Calculated properties

Ge-Si bond breaking by HF(aq) in SiGe modeled as a GeH$_{2}$(OH)-SiH$_{3}$ cluster, adduct-free direct pathway, 1 M etchant, 3 added explicit waters by PBE0-D3(BJ)/SMD//B3LYP-D4 (remark: this method missed its lab check; the change with temperature is unreliable; ωB97M-V's barriers for Ge and SiGe are far above those from measured etch rates) => log10 of the Eyring rate constant per bond (s⁻¹) at 80 °C and 1 M etchant -10.0
aqueous cleavage of the Si-O bond of Si(CH2NH2)(OH)2-OSiH3 (a cluster model of a low-k film or a silane's monolayer) by OH⁻, 3 additional explicit water molecules, 1 M etchant, associative mechanism by r2SCAN-D4/SMD//B3LYP-D4 (remark: this method missed its lab check; the change with temperature is unreliable) => log10 of the Eyring rate constant per bond (s⁻¹) at 80 °C and 1 M etchant 3.6
the aqueous cleavage of the Si-F bond of SiH(SiH3)2-F (a cluster model of silicon after a halogen's etch) by water (helped by HF), 3 further explicit waters, etchant at 1 mol/L, direct path with no adduct by r2SCAN-D4/SMD//B3LYP-D4 (remark: this method missed its lab check; the change with temperature is unreliable) => log10 of the Eyring rate constant per bond (s⁻¹) at 80 °C and 1 M etchant 2.3
the aqueous cleavage of the Si-C bond of Si(OH)3-CH(SiH3)2 (a cluster model of SiC or SiCO) by water, 3 further explicit waters, in pure water, associative path by r2SCAN-D4/SMD//B3LYP-D4 (remark: this method missed its lab check; the change with temperature is unreliable) => log10 of the reaction rate per bond in 1/s from the Eyring equation for pure water at 80 °C -9.0, log10 of the reaction rate per bond in 1/s from the Eyring equation for pure water at 160 °C -6.6
the aqueous cleavage of the Ge-O bond of GeF3-OGe(OH)3 (a cluster model of GeO2) by H2O2 (keeping its O-O bond), 3 further explicit waters, etchant at 1 mol/L, associative path by ωB97M-V/C-PCM//B3LYP-D4 (remark: this method missed its lab check; the change with temperature is unreliable) => log10 of the Eyring rate constant per bond (s⁻¹) at 80 °C and 1 M etchant 5.3
Si-N bond breaking by H$_{3}$PO$_{4}$(aq) in SiCN modeled as a Si(NH$_{2}$)$_{3}$-N(CH$_{3}$)$_{2}$ cluster, 3 additional explicit water molecules, 1 M etchant, associative mechanism by r2SCAN-D4/SMD//B3LYP-D4 (remark: this method missed its lab check; the change with temperature is unreliable; probably overstates the barrier, as another protonated group would leave first; ωB97M-V's Si-N barriers are far below those from measured etch rates) => log10 of the Eyring rate constant per bond (s⁻¹) at 80 °C and 1 M etchant 5.8, log10 of the Eyring rate constant per bond (s⁻¹) at 160 °C and 1 M etchant 7.2
the aqueous oxidation of the Si-Sn bond of SiF3-SnH3 (a cluster model of SiGeSn) by H2O2, 3 further explicit waters, etchant at 1 mol/L, multistep oxidation by ωB97M-V/C-PCM//B3LYP-D4 (remark: this method missed its lab check; the change with temperature is unreliable) => log10 of the Eyring rate constant per bond (s⁻¹) at 80 °C and 1 M etchant -0.2
aqueous cleavage of the Sn-O bond of Sn(OH)3-OGa(OH)2(H2O) (a cluster model of an oxide of In, Ga, Zn or Sn, such as IGZO or ITO) by oxalic acid, 3 added explicit waters, c(etchant) = 1 mol/L, via initial addition of the new group to the metal by LC-ωPBE-D3(BJ)/SMD//B3LYP-D4 (remark: this method missed its lab check; the change with temperature is unreliable; the metal has fewer neighbors than in many solids, so may react far more easily than its film; the metal may hold too few waters; ωB97M-V's barriers on metals are below measured ones; forms with a further bridge, which can be much lower, were left out) => log10 of the Eyring rate constant per bond (s⁻¹) at 80 °C and 1 M etchant 5.5
breaking of the Si–O bond by aqueous H$_{3}$PO$_{4}$ in a Si(OSiH$_{3}$)$_{2}$(NH$_{2}$)-OSiH$_{3}$ cluster representing silicon oxynitride, 3 additional explicit water molecules, 1 M etchant, associative mechanism by PBE0-D3(BJ)/SMD//B3LYP-D4 (remark: this method missed its lab check; the change with temperature is unreliable; probably overstates the barrier, as another protonated group would leave first) => log10 of the Eyring rate constant per bond (s⁻¹) at 80 °C and 1 M etchant 4.7, log10 of the Eyring rate constant per bond (s⁻¹) at 160 °C and 1 M etchant 4.2
the aqueous cleavage of the Si-Cl bond of Si(OH)3-Cl by water, 3 further explicit waters, in pure water, associative path by ωB97M-V/C-PCM//B3LYP-D4 (remark: this method missed its lab check; the change with temperature is unreliable) => log10 of the reaction rate per bond in 1/s from the Eyring equation for pure water at 80 °C 5.6, log10 of the reaction rate per bond in 1/s from the Eyring equation for pure water at 160 °C 5.4
the aqueous cleavage of the Si-O bond of SiF3-OSiH3 (a cluster model of SiO2) by water (helped by H2SO4), 3 further explicit waters, etchant at 1 mol/L, its parts already together, associative path by ωB97M-V/C-PCM//B3LYP-D4 (remark: this method missed its lab check; the change with temperature is unreliable) => log10 of the Eyring rate constant per bond (s⁻¹) at 80 °C and 1 M preassociated etchant 3.1, log10 of the Eyring rate constant per bond (s⁻¹) at 160 °C and 1 M preassociated etchant 3.1
B(OH)$_{2}$-OSi(OH)$_{3}$ + H$_{3}$O⁺ acid hydrolysis reaction in water (B-O cleavage, borosilicate glass cluster model), no further explicit waters, etchant at 1 mol/L, associative path by r2SCAN-D4/SMD//B3LYP-D4 (remark: this method missed its lab check; the change with temperature is unreliable; with so few waters the separated reactants lie too high, so the etchant seems too reactive) => log10 of the Eyring rate constant per bond (s⁻¹) at 80 °C and 1 M etchant 0.5, log10 of the Eyring rate constant per bond (s⁻¹) at 160 °C and 1 M etchant 2.8
Si–N bond rupture upon HF attack on the silicon nitride model compound Si(NH$_{2}$)F$_{2}$-NHSiH$_{3}$ in aqueous media, 3 additional explicit water molecules, 1 M etchant, associative mechanism by DLPNO-CCSD(T)/CBS//B3LYP-D4 plus ωB97M-V/SMD solvation (remark: this method missed its lab check; the change with temperature is unreliable; ωB97M-V's Si-N barriers are far below those from measured etch rates) => log10 of the Eyring rate constant per bond (s⁻¹) at 80 °C and 1 M etchant 4.2
Si-Si cleavage reaction between F⁻(aq) and the Si(SiH$_{3}$)$_{2}$(OH)-SiH$_{3}$ cluster model of silicon, 3 additional explicit water molecules, 1 M etchant, associative mechanism by LC-ωPBE-D3(BJ)/SMD//B3LYP-D4 (remark: this method missed its lab check; the change with temperature is unreliable) => log10 of the Eyring rate constant per bond (s⁻¹) at 80 °C and 1 M etchant -2.4
Si-Si cleavage reaction between F⁻(aq) and the Si(OH)$_{3}$-SiH$_{3}$ cluster model of silicon, 3 additional explicit water molecules, 1 M etchant, associative mechanism by r2SCAN-D4/SMD//B3LYP-D4 (remark: this method missed its lab check; the change with temperature is unreliable) => log10 of the Eyring rate constant per bond (s⁻¹) at 80 °C and 1 M etchant 4.3
SiH-Si bond cleavage on model Si(100) (under the dimer of a Si9 cage, H caps, etchant: OH⁻, solvent: water), 3 additional explicit water molecules, 1 M etchant, associative mechanism by r2SCAN-D4/SMD//B3LYP-D4 (remark: this method missed its lab check; the change with temperature is unreliable) => log10 of the Eyring rate constant per bond (s⁻¹) at 80 °C and 1 M etchant 3.8
the aqueous cleavage of the Si-Si bond of SiH2(SiH3)-SiH3 (a cluster model of silicon) by NH3, 3 further explicit waters, etchant at 1 mol/L, direct path with no adduct by PBE0-D3(BJ)/SMD//B3LYP-D4 (remark: this method missed its lab check; the change with temperature is unreliable) => log10 of the Eyring rate constant per bond (s⁻¹) at 80 °C and 1 M etchant -10.3
aqueous oxidation of the Si-H bond of SiH(SiH3)2-H (a cluster model of silicon) by H2O2 with H3O⁺, 1 mol dm⁻³ preassociated etchant, 3 further water molecules treated explicitly, oxidation in one elementary step by LC-ωPBE-D3(BJ)/SMD//B3LYP-D4 (remark: this method missed its lab check; the change with temperature is unreliable) => log10 of the Eyring rate constant per bond (s⁻¹) at 80 °C and 1 M preassociated etchant -12.8
reaction [In(OH)$_{3}$–OSi(OH)$_{3}$]⁻(aq) + HF(aq) (In–O cleavage, In silicate cluster model), 3 added explicit waters, c(etchant) = 1 mol/L, via initial addition of the new group to the metal by LC-ωPBE-D3(BJ)/SMD//B3LYP-D4 (remark: this method missed its lab check; the change with temperature is unreliable; the metal has fewer neighbors than in many solids, so may react far more easily than its film; the metal may hold too few waters; ωB97M-V's barriers on metals are below measured ones; forms with a further bridge, which can be much lower, were left out) => log10 of the Eyring rate constant per bond (s⁻¹) at 80 °C and 1 M etchant 7.9
aqueous cleavage of the Si-O bond of Si(OH)2-O in the ring Si(OH)2O(SiH2O) (a cluster model of strained SiO2) by water, associative reaction in pure water with 3 more waters included explicitly by ωB97M-V/C-PCM//B3LYP-D4 (remark: this method missed its lab check; the change with temperature is unreliable) => log10 of the reaction rate per bond in 1/s from the Eyring equation for pure water at 80 °C 4.9, log10 of the reaction rate per bond in 1/s from the Eyring equation for pure water at 160 °C 4.7
Ga–As bond oxidation in Ga(OH)$_{2}$(H$_{2}$O)-AsH$_{2}$ (GaAs cluster model) by aqueous H$_{2}$O$_{2}$, no extra waters treated explicitly, 1 molar etchant, oxidation in multiple steps by LC-ωPBE-D3(BJ)/SMD//B3LYP-D4 (remark: this method missed its lab check; the change with temperature is unreliable; B3LYP-D4 and ωB97M-V disagree, so the saddle may be misplaced; the metal has fewer neighbors than in many solids, so may react far more easily than its film; the metal may hold too few waters; ωB97M-V's barriers on metals are below measured ones) => log10 of the Eyring rate constant per bond (s⁻¹) at 80 °C and 1 M etchant -10.0
the aqueous cleavage of the Zn-O bond of Zn(OH)(H2O)2-OZn(OH)(H2O)2 (a cluster model of an oxide of In, Ga, Zn or Sn, such as IGZO or ITO) by F⁻, 3 further explicit waters, etchant at 1 mol/L, a path on which the metal first binds the new group by r2SCAN-D4/SMD//B3LYP-D4 (remark: this method missed its lab check; the change with temperature is unreliable; the metal has fewer neighbors than in many solids, so may react far more easily than its film; the metal may hold too few waters; ωB97M-V's barriers on metals are below measured ones; forms with a further bridge, which can be much lower, were left out) => log10 of the Eyring rate constant per bond (s⁻¹) at 80 °C and 1 M etchant 8.6
hydrolytic cleavage of the Si–N bond of Si(NH$_{2}$)$_{2}$-NH in the cyclic silicon nitride cluster Si(NH$_{2}$)$_{2}$NH(SiH$_{2}$NH) by aqueous acid (H$_{3}$O⁺), 3 additional explicit water molecules, 1 M etchant, associative mechanism by ωB97M-V/C-PCM//B3LYP-D4 (remark: this method missed its lab check; the change with temperature is unreliable; probably overstates the barrier, as another protonated group would leave first; ωB97M-V's Si-N barriers are far below those from measured etch rates) => log10 of the Eyring rate constant per bond (s⁻¹) at 80 °C and 1 M etchant 9.6, log10 of the Eyring rate constant per bond (s⁻¹) at 160 °C and 1 M etchant 9.4
the aqueous oxidation of the Ge-Ge bond of Ge(GeH3)(OH)2-GeH3 (a cluster model of germanium) by Cl2, 3 further explicit waters, etchant at 1 mol/L, one-step oxidation by ωB97M-V/C-PCM//B3LYP-D4 (remark: this method missed its lab check; the change with temperature is unreliable; ωB97M-V's barriers for Ge and SiGe are far above those from measured etch rates) => log10 of the Eyring rate constant per bond (s⁻¹) at 80 °C and 1 M etchant -2.8
In-P bond breaking by H$_{2}$SO$_{4}$(aq) in InP modeled as an In(OH)$_{2}$(H$_{2}$O)-PH$_{2}$ cluster, 3 extra explicit H2O, [preassociated etchant] = 1 M, via initial coordination of the entering group to the metal by LC-ωPBE-D3(BJ)/SMD//B3LYP-D4 (remark: this method missed its lab check; the change with temperature is unreliable; the metal has fewer neighbors than in many solids, so may react far more easily than its film; the metal may hold too few waters; ωB97M-V's barriers on metals are below measured ones) => log10 of the Eyring rate constant per bond (s⁻¹) at 80 °C and 1 M preassociated etchant 2.8, log10 of the Eyring rate constant per bond (s⁻¹) at 160 °C and 1 M preassociated etchant 4.9
oxidation of the Si-Si linkage in Si(OH)$_{3}$-SiH$_{3}$ (a molecular model of silicon) in aqueous media with H$_{2}$O$_{2}$ as the oxidant, no extra waters treated explicitly, 1 molar etchant, oxidation in multiple steps by ωB97M-V/C-PCM//B3LYP-D4 (remark: this method missed its lab check; the change with temperature is unreliable) => log10 of the Eyring rate constant per bond (s⁻¹) at 80 °C and 1 M etchant -7.0
Ge–Ge oxidation by H$_{2}$O$_{2}$(aq) in the Ge(GeH$_{3}$)F$_{2}$-GeH$_{3}$ cluster model of Ge, microsolvated by 3 additional H2O, c(etchant) = 1 mol/L, oxidation in multiple steps by ωB97M-V/C-PCM//B3LYP-D4 (remark: this method missed its lab check; the change with temperature is unreliable; ωB97M-V's barriers for Ge and SiGe are far above those from measured etch rates) => log10 of the Eyring rate constant per bond (s⁻¹) at 80 °C and 1 M etchant -6.8
Si-Si bond cleavage in SiH$_{2}$(OH)-SiH$_{2}$SiH$_{3}$ (a cluster model of silicon) by HF$_{2}$⁻ in aqueous solution, 3 additional explicit water molecules, 1 M etchant, associative mechanism by r2SCAN-D4/SMD//B3LYP-D4 (remark: this method missed its lab check; the change with temperature is unreliable) => log10 of the Eyring rate constant per bond (s⁻¹) at 80 °C and 1 M etchant 3.6
the aqueous cleavage of the Ge-O bond of Ge(OH)2F-OSiH3 (a cluster model of SiGe's oxide) by HCl, 3 further explicit waters, etchant at 1 mol/L, its parts already together, associative path by ωB97M-V/C-PCM//B3LYP-D4 (remark: this method missed its lab check; the change with temperature is unreliable) => log10 of the Eyring rate constant per bond (s⁻¹) at 80 °C and 1 M preassociated etchant 7.7
aqueous reaction between HF and Si(CH$_{2}$SiH$_{3}$)(OH)$_{2}$-CH$_{2}$SiH$_{3}$ (a cluster analogue of SiC or SiCO) that breaks the Si–C linkage, 3 additional explicit water molecules, 1 M etchant, dissociative pathway by r2SCAN-D4/SMD//B3LYP-D4 (remark: this method missed its lab check; the change with temperature is unreliable) => log10 of the Eyring rate constant per bond (s⁻¹) at 80 °C and 1 M etchant -8.1
Si–O bond scission in Si(OH)$_{2}$F-OSiH$_{3}$, a molecular model of SiO$_{2}$, via acidic hydrolysis with H$_{3}$O⁺ in water, 1 further explicit water, etchant at 1 mol/L, associative path by LC-ωPBE-D3(BJ)/SMD//B3LYP-D4 (remark: this method missed its lab check; the change with temperature is unreliable; a structure keeps a stray imaginary mode; with so few waters the separated reactants lie too high, so the etchant seems too reactive) => log10 of the Eyring rate constant per bond (s⁻¹) at 80 °C and 1 M etchant -0.9, log10 of the Eyring rate constant per bond (s⁻¹) at 160 °C and 1 M etchant 0.2
acetic acid-induced W–O scission in WO$_{2}$(OH)-OWO$_{2}$OH (a cluster mimicking WO$_{3}$) in aqueous medium, 3 added explicit waters, c(etchant) = 1 mol/L, via initial addition of the new group to the metal by PBE0-D3(BJ)/SMD//B3LYP-D4 (remark: this method missed its lab check; the change with temperature is unreliable; rough, as its top isn't a saddle; the metal has fewer neighbors than in many solids, so may react far more easily than its film; the metal may hold too few waters; ωB97M-V's barriers on metals are below measured ones; forms with a further bridge, which can be much lower, were left out) => log10 of the Eyring rate constant per bond (s⁻¹) at 80 °C and 1 M etchant 5.2